DFT results

indium gallium aluminum nitride In2GaAl2N5 (space group R3m, No. 160) | DFT (PBEsol) (remark: doubtful) | ε(0): 11.4
CaLa2ZrO6 (space group R3) | r2SCAN meta-GGA | ε(0): 21.0
strontium tin selenide Sr2SnSe3 (space group P-3m1, No. 164) | DFT (PBEsol) (remark: doubtful) | ε(0): 27.9
ScSF (space group P4/nmm, No. 129) | r2SCAN meta-GGA (remark: doubtful) | ε(0): 21.1